Computed values

* VSe2 (R3m), at 2 GPa: MGGAC largest spin moment on one atom 1.142 μB
* V2SnPtS8 (P3m1): rVV10 largest spin moment on one atom 1.164 μB
* Ti2Cu3Ga (P4/mmm): LDA largest spin moment on one atom 0.000 μB
* Li3GdAs2 (#164): HSE06 largest spin moment on one atom 7.070 μB
* KOsF6 (#148): AM05 largest spin moment on one atom 2.164 μB
* SrRuTeO6 (#149), -1.6% uniaxial strain parallel to [0001]: LDA largest spin moment on one atom 1.399 μB
* Ba2CuNiO4 (#12), (001) in-plane biaxial strain of -3%, no out-of-plane cell relaxation: PBEsol+SOC largest spin moment on one atom 0.461 μB, largest orbital moment on one atom, in size 0.017 μB
* Gd2Si2O7 (C2/m), +0.75% biaxial strain in the (100) plane: DD-RSH-CAM largest spin moment on one atom 6.982 μB
* TiCoGe (#189), +3.6% (0001) biaxial strain: PBEsol+SOC largest spin moment on one atom 0.470 μB, largest orbital moment on one atom, in size 0.024 μB
* KGdTe2 (R-3m), +1.6% uniaxial strain along [0001]: LDA+U largest spin moment on one atom 6.898 μB
* K2MnCl4Br2 (I4/mmm), +2.4% biaxial strain in the (001) plane, other dimensions held: PBEsol largest spin moment on one atom 2.832 μB, energy relative to the unstrained cell 2.882 meV/atom, mean in-plane stress, positive in tension 0.694 GPa
* Hf3VP4 (#156): LDA (remark: doubtful) largest spin moment on one atom 0.000 μB
* Pb2Fe2OS2F2 (#139), -3% (001) biaxial strain: r2SCAN+rVV10 largest spin moment on one atom 3.357 μB
* NaLi2MoF6 (#148), -1.5% uniaxial strain parallel to [0001]: LC-ωPBE largest spin moment on one atom 2.027 μB, energy relative to the unstrained cell 0.678 meV/atom, uniaxial stress, positive in tension -1.157 GPa
* Mo2InGaO6 (#6): N12-SX largest spin moment on one atom 1.760 μB
* CdHgMn2Te4 (#156), same cell size and shape as CdHgZn2Te4: HSE06 largest spin moment on one atom 4.653 μB
* PbFe2I6 (C2/m): r2SCAN+rVV10 largest spin moment on one atom 3.574 μB
* La2CrMoO8 (C2): PBEsol0 largest spin moment on one atom 1.851 μB
* LuGdO4 (#8): HSE06 largest spin moment on one atom 6.851 μB
* rutile VO2 (P42/mnm): HSE12s largest spin moment on one atom 0.883 μB
* CsFeF6 (#166), same cell size and shape as CsOsF6: HSE06 largest spin moment on one atom 2.629 μB
* alpha-NaFeO2: HSE06 (remark: not the ground state) largest spin moment on one atom 4.181 μB; vs observed: NaFeO2 (β, Pna21): ordered moment 4.2 μB (for Fe, 290 K)
* SrMoF6 (#149), -0.8% (11-20) biaxial strain: PBEsol largest spin moment on one atom 1.233 μB, energy relative to the unstrained cell 0.209 meV/atom, mean in-plane stress, positive in tension -0.238 GPa
* NiWF6 (#148): PBEsol+SOC largest spin moment on one atom 1.413 μB, largest orbital moment on one atom, in size 0.299 μB